Simulation summary

With HSE06 hybrid DFT, we obtain for WZnAl₂ (space group I4̄m2, no. 119) (-1% biaxial strain in the (001) plane) a lowest ω_opt(Γ) (< 0 if imaginary) of 141.4 cm⁻¹. Calculations on Ba3Mg2As4 (space group C2/m) with HSE06 hybrid DFT yield a calculated minimum vertical band gap of 0.302 eV. Calculations on Ti4AlAsN2 (space group P-6m2) with MS-B86bl yield a V/N of 13.1 Å³/atom. With DFT (PBEsol), we obtain for ScAsSe₃ (space group P2₁/m, no. 11) a calculated bandgap energy of 0.76 eV.